crystal	symmetry	functional	result
B2NaO5Sc	P21/c	r²SCAN	Sc NQCC (absolute value) 12.3 MHz; highest Sc NQR frequency 2.55 MHz
KCuMoCl6 (potassium copper molybdenum chloride)	C2/c	r²SCAN+U+rVV10	Cu NQCC (absolute value) 92.9 MHz; highest Cu NQR frequency 46.5 MHz; electric field gradient V_zz at Mo 2.83 ×10²¹ V/m²; electric field gradient asymmetry η at the molybdenum nucleus 0.08; Mo NQCC (absolute value) 1.51 MHz; highest Mo NQR frequency 0.451 MHz
BaCa2LaCu	P4/mmm	r²SCAN	Ca NQCC (absolute value) 4.53 MHz; highest Ca NQR frequency 0.970 MHz; electric field gradient V_zz at La -5.17 ×10²¹ V/m²; electric field gradient asymmetry η at the lanthanum nucleus 0.00; La NQCC (absolute value) 25.8 MHz; highest La NQR frequency 5.52 MHz
TaRu3Al2 intermetallic	P4/mmm	r²SCAN	Al NQCC (absolute value) 1.05 MHz; highest Al NQR frequency 0.314 MHz
C14H14BrNO4	P21	r²SCAN+rVV10	Br NQCC (absolute value) 555 MHz; highest Br NQR frequency 278 MHz
Mg2HgZn2Se5 (magnesium mercury zinc selenide)	I-4m2	r²SCAN+rVV10	Zn NQCC (absolute value) 3.90 MHz; highest Zn NQR frequency 1.15 MHz
MgPdPt2 intermetallic	P4/mmm	r²SCAN	Pd NQCC (absolute value) 52.6 MHz; highest Pd NQR frequency 15.8 MHz
Ca3Pd4Ga4	I-43m	r²SCAN	Pd NQCC (absolute value) 24.1 MHz; highest Pd NQR frequency 7.24 MHz; electric field gradient V_zz at Ga -8.89 ×10²¹ V/m²; electric field gradient asymmetry η at the gallium nucleus 0.00; Ga NQCC (absolute value) 36.8 MHz; highest Ga NQR frequency 18.4 MHz